r2SCAN gives Li3GaN2 in Ia-3 (-3% biaxial strain in the (110) plane, other dimensions held) (remark: without LO-TO splitting) a maximum zone-center phonon frequency (no LO-TO splitting) of 812 cm^-1.

r2SCAN predicts that HfCoSi in Pnma, orthorhombic ([001]–[100] shear strain: +5.4%) has a mean nearest-neighbor separation of 2.431 Å, a shortest Co–neighbor distance in the first coordination shell of 2.310 Å and a distance from Co to its farthest first-shell neighbor of 2.485 Å.

LDA predicts that MnPd4In5 in P4/mmm, tetragonal (remark: doubtful: it includes the strain energy of another functional's geometry) has a formation energy of -0.36 eV atom⁻¹.

HSE06 predicts that TaMo3Pt2Co2 in Fmm2, orthorhombic (remark: doubtful: the k-mesh, or the interpolation on it, may be too coarse) has an average DOS within approximately ±0.2 eV of the Fermi level of 0.317 states/eV per atom.

HSE06 gives Tl2HfCl4Br2 in C2/m a volume of 32.1 A^3/atom.

PBEsol+DMFT gives AuNi5 in C2/m, monoclinic (pressurized to 16 GPa) a maximum dynamically screened moment of a d shell in the paramagnetic state of 0.326 Bohr magnetons, a largest instantaneous d-electron local moment of 1.034 Bohr magnetons and a quasiparticle mass enhancement of 2.224.

PBEsol predicts that Sc2S3 in Fddd, orthorhombic (pressurized to 1 GPa) has a volume of 20.2 A^3/atom.

HISS predicts that 1T-TiTe2 (under uniaxial strain of -1% in the [11-20] direction) has an average DOS within approximately ±0.2 eV of the Fermi level of 0.245 states/eV per atom and a Fermi-surface average of vF of 4.700 10⁵ m/s.

r²SCAN+rVV10 predicts that C4H12F4O2Te2Ge2 in P-1, triclinic (pressurized to 4.5 GPa) has a ρ of 3.720 g/cm³, a mean nearest-neighbor separation of 1.385 Å and an average distance from the Ge site to its 2 nearest neighbors of 1.842 Å.

r2SCAN predicts that Ti8CoPd3 in P4/mmm, tetragonal ((110) biaxial strain, ε = +2%) has a total magnetic moment per atom of 0.05 Bohr magnetons per atom.

PET-MAD-S 1.6 (machine-learned potential) gives Li2Ba2SbBi in P-6m2, hexagonal a formation energy of -1.09 eV atom⁻¹.

LAK predicts that ZrIr2Pt in P4/mmm, tetragonal has a formation energy of -0.91 eV atom⁻¹.